First-principles data

## Li7CuCl8 [No. 225]
r²SCAN results
density: 2.46 g cm⁻³
energy relative to competing phases: 28 meV/atom
cohesion energy: 3.44 eV per atom

## GdMo5O8 [No. 14]
r2SCAN+U results
density: 7.15 g cm⁻³
energy relative to competing phases: 200 meV/atom

## NaGaGe [P4/nmm]
r2SCAN+rVV10 results
density: 4.34 g cm⁻³
energy relative to competing phases: 38 meV/atom
cohesion energy: 2.93 eV per atom
DOS at EF: 0.16 per eV per atom

## iridium [No. 12]
r²SCAN results
density: 21.87 g cm⁻³
energy relative to competing phases: 73 meV/atom
cohesion energy: 7.05 eV per atom
DOS at EF: 0.90 per eV per atom
experiment: Ir (Fm-3m): cohesive energy = 690 kJ/mol (298 K, enthalpy of atomisation); Ir (fcc, Fm-3m): density = 22420 kg/m³, or 22.42 g/cm³ (290 K)

## MnSnO4 [No. 14]
r2SCAN+rVV10 results
density: 6.23 g cm⁻³
energy relative to competing phases: 54 meV/atom
cohesion energy: 4.99 eV per atom

## Ta4Ni7Al4 [No. 215]
r²SCAN results
density: 10.11 g cm⁻³
energy relative to competing phases: 70 meV/atom
cohesion energy: 5.67 eV per atom
DOS at EF: 0.58 per eV per atom

## La4Ni3Pt [Pmm2]
r²SCAN results
density: 8.21 g cm⁻³
energy relative to competing phases: 7 meV/atom
cohesion energy: 4.93 eV per atom
DOS at EF: 0.76 per eV per atom

## BaMoO4 [Ia-3d]
r2SCAN+U+rVV10 results
density: 4.35 g cm⁻³
energy relative to competing phases: 125 meV/atom
experiment: BaMoO4 (scheelite, I41/a): density = 4.975 g/cm³

## Ti8C2N [No. 12]
r²SCAN results
density: 4.58 g cm⁻³
energy relative to competing phases: 93 meV/atom
cohesion energy: 5.93 eV per atom
DOS at EF: 0.65 per eV per atom

## LaNi3 [No. 166]
r2SCAN+rVV10 results
density: 8.83 g cm⁻³
energy relative to competing phases: 4 meV/atom
cohesion energy: 5.00 eV per atom
DOS at EF: 0.96 per eV per atom

## Fe9Al [No. 129]
r²SCAN results
density: 7.36 g cm⁻³
energy relative to competing phases: 56 meV/atom
cohesion energy: 4.59 eV per atom
DOS at EF: 0.74 per eV per atom

## BaPr2Sc2O7 [No. 136]
r2SCAN+rVV10 results
density: 6.02 g cm⁻³
energy relative to competing phases: -35 meV/atom

## CaY3ZnInSe8 [Pmc21]
r2SCAN+rVV10 results
density: 4.72 g cm⁻³
energy relative to competing phases: 23 meV/atom
cohesion energy: 4.66 eV per atom

## La3Lu3MoSb2 [No. 189]
GGA-PBEsol results
density: 8.40 g cm⁻³
energy relative to competing phases: 30 meV/atom
DOS at EF: 0.83 per eV per atom

## MgHfAs2 [No. 227]
r²SCAN results
density: 7.17 g cm⁻³
cohesion energy: 4.40 eV per atom
DOS at EF: 0.057 per eV per atom

## Cs3ZnVSe5 [C2/m]
r2SCAN+rVV10 results
density: 4.33 g cm⁻³
energy relative to competing phases: 24 meV/atom
cohesion energy: 3.45 eV per atom

## AlZr3GeSiSe3 [No. 6]
r²SCAN results
density: 6.16 g cm⁻³
energy relative to competing phases: 8 meV/atom
cohesion energy: 5.25 eV per atom
DOS at EF: 0.17 per eV per atom

## Fe24PoS47 [No. 6]
r²SCAN results
density: 5.14 g cm⁻³
energy relative to competing phases: 37 meV/atom
cohesion energy: 3.97 eV per atom

## KInO2 [No. 61]
r²SCAN results
density: 4.39 g cm⁻³
energy relative to competing phases: 111 meV/atom
cohesion energy: 3.94 eV per atom

## SrCuGaTeO6 [No. 2]
r2SCAN+U results
density: 5.53 g cm⁻³

## Ni3SeS [R3]
GGA-PBEsol results
density: 7.01 g cm⁻³
energy relative to competing phases: 3 meV/atom
DOS at EF: 0.39 per eV per atom

## HfWC2 [No. 194]
r²SCAN results
density: 14.35 g cm⁻³
cohesion energy: 8.03 eV per atom
DOS at EF: 0.025 per eV per atom

## lithium monoarsenide [No. 154]
r²SCAN results
density: 3.74 g cm⁻³
energy relative to competing phases: 77 meV/atom
cohesion energy: 2.72 eV per atom
DOS at EF: 0.00 per eV per atom
experiment: LiAs (monoclinic, P21/c): density = 3.77 g/cm³ (X-ray)

## Ba3AlO3NHF [Pnma]
r2SCAN+rVV10 results
density: 5.41 g cm⁻³
energy relative to competing phases: 34 meV/atom
cohesion energy: 5.33 eV per atom

## NaLiSbAsO6 [R3]
r2SCAN+rVV10 results
density: 4.72 g cm⁻³
energy relative to competing phases: 35 meV/atom
cohesion energy: 4.35 eV per atom

## CsIr8Zn2Al4As2 [No. 123]
r²SCAN results
density: 12.07 g cm⁻³
energy relative to competing phases: 119 meV/atom
cohesion energy: 5.38 eV per atom
DOS at EF: 0.36 per eV per atom

## Co3GaSn2 [No. 191]
r²SCAN results
density: 8.23 g cm⁻³
energy relative to competing phases: 75 meV/atom
cohesion energy: 3.91 eV per atom
DOS at EF: 0.39 per eV per atom

## CdTa27WSi8N40 [P3m1]
r²SCAN results
density: 11.75 g cm⁻³
energy relative to competing phases: 58 meV/atom
cohesion energy: 7.12 eV per atom
DOS at EF: 0.05 per eV per atom

## Li8Ag32AuF39 [No. 1], no spin
r²SCAN results
density: 7.13 g cm⁻³
cohesion energy: 3.28 eV per atom

## W6Al2C5 [P63/mmc]
r²SCAN results
density: 13.23 g cm⁻³
energy relative to competing phases: 58 meV/atom
cohesion energy: 7.28 eV per atom
DOS at EF: 0.19 per eV per atom

## Sc2ZrTlP2S2 [No. 194]
r²SCAN results
density: 5.10 g cm⁻³
energy relative to competing phases: 11 meV/atom
cohesion energy: 5.17 eV per atom
DOS at EF: 0.19 per eV per atom

## Li2SiN2 [I-42d]
r²SCAN results
density: 2.57 g cm⁻³
energy relative to competing phases: 47 meV/atom
cohesion energy: 4.55 eV per atom